Simulation summary

Within PBEsol, the band of the O-H stretch of weakly hydrogen-bonded OH bonded to Si (one mode per cell) at the reacting site before the step Al-O-H* + Hf(NMe2)4 → Al-O-Hf(NMe2)3* + HNMe2 (earlier: AlMe3 monomer binds at O-H and loses Me as CH4, then H2O replaces the grafted group's Me with OH, releasing CH4 (twice)) on (101)-oriented alpha-cristobalite SiO2 with 4.9 Q3 Si-OH surface sites per nm² (1.6 nm² surface cell) (remark: such values missed their lab check in r2SCAN+rVV10) is found to have a wave number (harmonic) of 3654 cm-1.